Task: estimate the r2SCAN+rVV10 result for KAs2BrCl6 in Cmc2_1, #36.
Answer: volumetric mass density 2.78 g/cm3, energy relative to the most stable decomposition products 31 meV/atom and cohesive energy per atom 2.74 eV/atom

Task: estimate the LAK result for MgZn2P2 in P-3m1, #164.
Answer: volumetric mass density 4.07 g/cm3 and energy relative to the most stable decomposition products 24 meV/atom